First-principles data

reaction Cu(dmap)2* → Cu(CH3N(CH3)CH2CH(CH2)O)(dmap)* + H* on Al-terminated θ-CuAl2(001) precovered with 1.6 dmap per nm², 1.83 nm² cell, dmap: 1-dimethylamino-2-propoxide; RPBE//rev-vdW-DF2 (remark: the surface itself rearranges; the layer rearranges into a higher form than its reference, and a lower one may exist; a lower path, on which other bonds change too, may exist; it binds differently on the clean surface); E_TS(covered) − E_TS(clean), both relative to the gas phase: 3.11 eV
reduced-density amorphous InGaZnO4 (ρ = 5.24 g cm⁻³), O atom (of a hydroxyl; neighbours In at 2.20 Å (which has 6 O), In at 2.22 Å (6 O), In at 2.22 Å (6 O); H at 0.982 Å; 0.98 Å from the defect) at interstitial H (charge +1; as a hydroxyl; nearest metals Zn at 2.4 Å, Zn at 2.4 Å, In at 2.7 Å, In at 2.7 Å and In at 2.7 Å); DFT (r2SCAN) (remark: such values missed their lab check; a learned potential made the glass); oxygen-17 quadrupolar coupling C_Q: -5.74 MHz; electric field gradient asymmetry parameter: 0.41
amorphous SiO2 with 4.1 OH per nm², band of the C-H stretch of CH bonded to two C and Hf (5 modes per cell) at the reacting site after the step O-H* + O-Hf(C5H5)(NMe2)2* → (O)2Hf(C5H5)(NMe2)* + HNMe2 (earlier: HfCp(NMe2)3 binds at O-H and loses NMe2 as HNMe2), 1.5 nm² cell; DFT (PBEsol) (remark: not checked against measurements; one small patch, and a learned potential made the glass; the product may have lower forms; rough, from few k-points); total in-plane IR intensity per cell (both components added): 15 km/mol
a-InGaZnO (In:Ga:Zn = 1:4:1), O atom (bonded to 3 Ga at 1.81 to 1.94 Å), pristine, quenched model 1; r2SCAN with semicore states (remark: such values missed their lab check; a learned potential made the glass); oxygen-17 quadrupolar coupling C_Q: 4.83 MHz
α-Al2O3 (space group R-3c), C on Al's site next to a vacancy of Al, charge +1, spin 3/2, about C1 symmetry, nucleus: O with 4 Al at 1.86 to 2.04 Å, 6.26 Å from the atom with the most spin; PBEsol on HSE06 geometries (remark: a state with opposed spins is lower; the ground state is unsure); ¹⁷O Fermi contact term: -5.66 MHz; anisotropic ¹⁷O hyperfine coupling constant b (A∥ = a + 2b): -7.55 MHz; nuclear quadrupole coupling constant of ¹⁷O: 3.00 MHz; ∫(ρ↑ − ρ↓) dV over the atom's Voronoi cell: 0.138 electrons
Si(100)-(2×1):Cl with Cl–Si–Si–Cl dimers, Ru atom (bonded to 4 O) of intact adsorbed RuO4, at a coverage of 0.85/nm²; r2SCAN ΔSCF on r2SCAN+rVV10 geometries (remark: its lab check passed, but had no case like this; its calibration, in a metal, may not carry over; at best metastable, as a reacted form is lower; a bond of the surface opens; less sure, as electrons probably drifted into a level that the hole pulls down; functionals disagree widely; less sure for a transition metal in a compound); ruthenium 3d5/2 ionisation energy referred to the adsorbate-free surface's vacuum level after calibration against a single measured line: 290.44 eV
bare monoclinic-phase ZrO2 (-111) substrate, C atom (bonded to 3 H and C) of intact adsorbed EtSH, at a coverage of 0.75/nm²; PBEsol ΔSCF on r2SCAN+rVV10 geometries (remark: its lab check passed, but had no case like this); carbon 1s ionisation energy referred to the adsorbate-free surface's vacuum level after calibration against a single measured line: 290.12 eV
YCl2(SH)(g) dissociating to YCl2(g) and SH(g); ωB97M-V//ωB97X-D3(BJ) (remark: not checked against measurements); bond dissociation energy D_0: 4.06 eV
gas-phase reaction Al(C2H5)2(acac) → Al(CH3C(O)CHC(CH2)O)(C2H5) + C2H6, acac: acetylacetonate; transition-state theory on ωB97M-V//PBE0-D3(BJ) with Lindemann falloff (remark: this method missed its lab check on main-group rates); log10 of the rate constant in s⁻¹ at 300 °C in 100 Pa of N2: -8.2
pristine NiAl(110), surface Ni atom (bonded to 6 Al and 4 Ni, and to Cl of the adsorbate; 0.2 Å below the adsorbate-free surface's top heavy atom; one of 2 alike) beside reacted SiCl4 (split into Cl3Si (on Al and Ni) and Cl (on Al and Ni)), at a coverage of 1.08/nm²; r2SCAN ΔSCF on r2SCAN+rVV10 geometries (remark: its lab check passed, but had no case like this; other products may be lower); binding energy E_b of the nickel 2p3/2 level with respect to the Fermi energy after calibration to one experimental line: 852.45 eV; Ni 2p3/2 BE shift from the substrate signal: -0.42 eV; ΔBE_initial(Ni 2p3/2) vs. substrate peak: -0.37 eV; Ni 2p3/2 XPS shift due to final-state effects, measured from the substrate's own peak: -0.05 eV
zinc-blende gallium monophosphide, antisite phosphorus on the gallium sublattice, charge 0, atom: P with 3 Ga at 2.32 Å, 2.2 Å from the defect; r2SCAN ΔSCF (remark: such values missed their lab check, which had only other elements); P 2p core-electron binding energy shift (ΔCEBE) relative to the pristine lattice: -0.85 eV; initial-state contribution to the P 2p core-level shift relative to the perfect crystal: -0.87 eV; final-state term of the P 2p CLS (referenced to the defect-free bulk): 0.02 eV
bare (111)-oriented aluminum surface, surface Al atom (bonded to 9 Al, and to Mo of the adsorbate; 0.1 Å above the adsorbate-free surface's top heavy atom; one of 3 alike) beside the adsorbed product of the step Mo(CO)6 → Mo(CO)5* + CO*, at a coverage of 0.91/nm²; r2SCAN+rVV10 (remark: the product may have lower forms); length of the shortest aluminum–aluminum bond: 2.82 Å; longest Al-Al bond distance: 2.94 Å; r(Al_surf–Mo_ads): 3.04 Å